{"compound": "NbIr/AlGaN2(0001) interface", "method": "DFT-r2SCAN", "interface energy [J/m²]": 1.17}
{"compound": "LaSi/Ga2AsP(001) interface", "method": "DFT-r2SCAN", "interface energy [J/m²]": -0.45}
{"compound": "Ru/ZnSe(001) interface", "method": "DFT-r2SCAN", "interface energy [J/m²]": 1.74}
{"compound": "TiPt8/ZnO(000-1) interface", "method": "DFT-r2SCAN", "interface energy [J/m²]": 0.79}
{"compound": "WRh3 on GaN(10-10)", "method": "DFT-r2SCAN", "interface energy [J/m²]": 2.14}
{"compound": "Ir/GaP(110) interface", "method": "DFT-r2SCAN", "interface energy [J/m²]": 0.62}
{"compound": "YGe/4H-SiC(0001) interface", "method": "DFT-r2SCAN", "interface energy [J/m²]": 1.68}
{"compound": "TiSi/Si(110) interface, with segregated Al", "method": "DFT-r2SCAN", "interface energy [J/m²]": 1.28}